First-principles data

Q: What does DFT-r2SCAN give for Er2OS2 [P2_1/c, No. 14]?
A: The field gradient Vzz (O) is -1.09 ×10²¹ V/m², the field gradient's asymmetry (O) is 0.40, the quadrupole coupling size (O) is 0.674 MHz and the highest NQR line (O) is 0.196 MHz.

Task: estimate the r2SCAN+rVV10 result for Ba2SnGeTe5 [Cmc2_1, No. 36].
Answer: band centre from the Fermi level (filled shells, Ge 4s) -9.10 eV, electrons per atom (filled shells, Ge 4p) 2.4, electrons per atom (filled shells, Te 5s) 1.8, band centre from the Fermi level (filled shells, Te 5s) -10.77 eV, electrons per atom (filled shells, Te 5p) 4.7 and band centre from the Fermi level (filled shells, Te 5p) -2.16 eV

Task: estimate the DFT-HSE06 result for C14H12CoF2O6 [P2_1/c, No. 14].
Answer: calculated least direct gap 4.25 eV

Task: estimate the DFT-r2SCAN result for Ca2IrIn3 [P6_3/mmc, No. 194].
Answer: elastic constant (C11) 115 GPa, elastic constant (C12) 45.4 GPa, elastic constant (C13) 44.2 GPa, elastic constant (C33) 162 GPa and elastic constant (C44) 50.4 GPa

Q: What does r2SCAN+U give for LiMn(AsO4)(CO3) [P2_1, No. 4]?
A: The quadrupole coupling size (Mn) is 7.04 MHz, the highest NQR line (Mn) is 2.06 MHz, the field gradient Vzz (C) is 2.63 ×10²¹ V/m², the field gradient's asymmetry (C) is 0.69, the field gradient Vzz (As) is -2.46 ×10²¹ V/m² and the field gradient's asymmetry (As) is 0.62.

Task: estimate the r2SCAN+U result for Cs2PdNp3O12 [R-3m, No. 166].
Answer: magnetic moment 0.1 μB/atom

Q: What does r2SCAN+rVV10 give for the 237Np Mössbauer spectrum of Cs2Ca2NpS6 [C2/m]?
A: The isomer shift against NpAl2 (Np) is -35 mm/s.

Q: What does DFT-r2SCAN give for Na2N2F [R-3m, No. 166]?
A: The nearest neighbours (N–N) is 1.16 Å and the nearest neighbours (Na–F) is 2.31 Å.

Task: estimate the DFT-r2SCAN result for Ni12GaGe3 [P4/mmm, No. 123].
Answer: nearest neighbours (Ni–Ge) 2.48 Å, nearest neighbours (Ni–Ni) 2.49 Å and nearest neighbours (Ni–Ga) 2.50 Å

Task: estimate the DFT-r2SCAN result for Ta3SiN4 [Pm-3m, No. 221].
Answer: reflectance (450 nm) 63 %, reflectance (550 nm) 70 %, reflectance (633 nm) 73 % and reflectance (650 nm) 73 %

Task: estimate the DFT-r2SCAN result for Nd12Re5C15 [P-62m, No. 189] (remark: metallic, and in good metals electrons carry most of the heat).
Answer: bulk over shear modulus 1.87, longitudinal sound speed 4.97 km/s, transverse sound speed 2.77 km/s, mean sound speed 3.09 km/s, Debye temperature 354 K and minimum lattice thermal conductivity 0.87 W/(m K)

Task: estimate the r2SCAN+U result for tavorite-type ferric hydroxysulfate [C2/c, No. 15].
Answer: electrons per atom (filled shells, Fe 3d) 5.6, band centre from the valence band top (filled shells, Fe 3d) -5.66 eV, electrons per atom (filled shells, H 1s) 0.3, band centre from the valence band top (filled shells, H 1s) -5.43 eV, electrons per atom (filled shells, S 3p) 1.2 and band centre from the valence band top (filled shells, S 3p) -6.39 eV